Simulation summary

- MoO₂(CH₃)Cl adsorbed on the Mo (111) facet: rev-vdW-DF2 (remark: some starts fell apart, so it may be short-lived) minimum Mo(ads)-Mo(surf) bond distance 2.50 Å, shortest C–Mo bond length between adsorbate and surface 2.36 Å, shortest Cl–Mo bond length between adsorbate and surface 2.38 Å, shortest O–Mo bond length between adsorbate and surface 2.00 Å, Mo–C bond length in the adsorbate 2.49 Å, maximum C–H bond distance in the adsorbate 1.12 Å
- MoO₂* on the Mo/N-terminated β-Mo₂N(001) surface: rev-vdW-DF2 minimum Mo(ads)-Mo(surf) bond distance 2.63 Å, shortest O–Mo bond length between adsorbate and surface 2.02 Å, Mo–O bond length in the adsorbate 1.87 Å